Formula, Symmetry, Functional, Result
hexagonal LiInO₂, P6̄m2, DFT (LDA), formation energy from the elements -1.93 eV atom⁻¹
tetragonal Y₂AlInN₄, I4̄m2, HSEsol, calculated band gap Eg 2.56 eV